Calculated properties

r2SCAN+U gives trigonal Fe3B7O13I boracite an abs(m_spin) on Fe (SOC) of 3.40 Bohr magnetons. r²SCAN predicts that AgCrIrO6 (space group P-31c) has an abs(m_spin) on Cr (SOC) of 1.55 Bohr magnetons and an abs(m_spin) on Ir (SOC) of 0.52 Bohr magnetons. r²SCAN gives O7Si2TcYb (space group C2) an abs(m_spin) on Yb (SOC) of 0.45 Bohr magnetons and an abs(m_spin) on Tc (SOC) of 1.43 Bohr magnetons. r2SCAN+U predicts that TlNpCl5 (space group C2/c) has an abs(m_spin) on Np (SOC) of 2.71 Bohr magnetons.